Q: What does PBEsol give for the (11-20) surface of Y2ScInN4 in R-3m (6.7 Å film)?
A: The ionization potential (IP) is 3.6 eV.